Calculations on CaRuSn4 (I4/mcm, no. 140) with DFT (r2SCAN) yield a minimum Ru–Sn interatomic distance of 2.83 Å and a minimum Ca–Ru interatomic distance of 3.21 Å. Calculations on Au5Si2Bi2 (P-1, no. 2) with DFT (r2SCAN) yield a Vzz(Si) of -4.39 ×10²¹ V/m², an asymmetry parameter of the electric field gradient at Si of 0.07, a Vzz(Bi) of -18.5 ×10²¹ V/m², an asymmetry parameter of the electric field gradient at Bi of 0.47, a modulus of the bismuth nuclear quadrupole coupling e²Qq/h of 189 MHz and a maximum bismuth nuclear quadrupole resonance (NQR) frequency of 31.0 MHz. With r2SCAN+rVV10 shifted to the HSE06 gap, we obtain for C15H17N5S2 (P-1, no. 2) a long-wavelength index of refraction of 1.86, an electronic dielectric constant of 3.45, a n(589 nm) of 1.93, an optical anisotropy Δn in the long-wavelength limit of 0.275, a birefringence at 589 nm of 0.334 and an Abbe number (νd) of 14. Calculations on Ca3NiTiO6 (R-3c) with r2SCAN+U yield a density-of-states mass of conduction electrons of 15 m_0, an effective DOS Nc (T = 300 K) of 1.4e+21 cm^-3, an energy difference from the first conduction band to the next with the same spin of 0.00 eV, an energy offset to the CBM of the other spin channel of 0.37 eV, a hole mass of 7.1 m_0 and a m*_DOS,h of 12 m_0. Calculations on C8H8Br2CdN2S2 (P-1, no. 2) with r2SCAN+rVV10 yield a hole effective mass at 21 degrees from the crystallographic a direction of 4.2 m_0, an effective hole mass 16° away from the [111] direction of 5.3 m_0 and a hole mass mh at 13° off the b-axis of 21 m_0. Calculations on Ba2AuSi3 (Fmmm) with DFT (r2SCAN) yield an opaque-surface solar absorptance α_sol of 58 %, a T_vis of a 10 nm film of 32 %, an energy width ΔE of the hyperbolic window of 0.00 eV and an avg. Im ε_inter for λ from 800 to 2500 nm of 16. Calculations on BaHf(PO4)2 (P-3m1, no. 164) with hybrid DFT (HSE06) yield a computed energy band gap of 6.26 eV. Calculations on GaSnAsO6 (P-31c, no. 163) with DFT (r2SCAN) yield a per-atom electron population of the occupied Ga(4s) states of 0.5, a band center ε_4s − E_VBM of occupied Ga states of -5.98 eV, a per-atom electron population of the occupied Ga(4p) states of 0.7, a band center ε_4p − E_VBM of occupied Ga states of -3.80 eV, a per-atom electron population of the occupied Sn(5s) states of 0.7 and a band center ε_5s − E_VBM of occupied Sn states of -6.93 eV. Calculations on Li2UNp2S6 (C2/m, no. 12) with DFT (r2SCAN) yield an unsigned on-site spin magnetic moment (U, w/ SOC) of 1.95 μB, an unsigned on-site spin magnetic moment (Np, w/ SOC) of 3.40 μB and a total spin magnetic moment with spin-orbit coupling of 9.64 μB per formula unit. Calculations on RbCrSe2 (R-3m, no. 166) with r2SCAN+rVV10 yield a ΔHf of -1.10 eV atom⁻¹. Calculations on CrRuRhGa (F-43m) with DFT (r2SCAN) yield a N_3d(EF) of Cr in states/(eV·Cr atom) of 0.042, a N_4d(EF) of Ru in states/(eV·Ru atom) of 0.026, a N_4d(EF) of Rh in states/(eV·Rh atom) of 0.024, a N_4s(EF) of Ga in states/(eV·Ga atom) of 0.00 and a N_4p(EF) of Ga in states/(eV·Ga atom) of 0.002. Calculations on CsBS3O11 (P21/c, no. 14) with DFT (r2SCAN) yield an average Bader volume per Cs atom of 37.3 Å^3, an average Bader volume per B atom of 1.1 Å^3, an average Bader volume per S atom of 3.8 Å^3 and an average Bader volume per O atom of 16.8 Å^3.